Simulation summary

With r2SCAN+rVV10 shifted to the HSE06 gap, we obtain for Li3PSe4 [P-43m] a refractive index extrapolated to infinite wavelength of 1.90, an electronic part of the relative permittivity (ε_el) of 3.60, a refractive index at 589 nm of 1.96, an Abbe no. of 20, an energy at which direct absorption first reaches 1 per micrometre of 3.81 eV and a calculated absorption onset relative to the band gap of 0.82 eV.
With r2SCAN shifted to the HSE06 gap, we obtain for Sr3VN3 [Cmcm] a refractive index extrapolated to infinite wavelength of 2.51, an electronic part of the relative permittivity (ε_el) of 6.31, a refractive index at 589 nm of 3.16, a long-wavelength birefringence of 0.428, an optical birefringence at 589 nm of 1.580 and an energy at which direct absorption first reaches 1 per micrometre of 2.23 eV.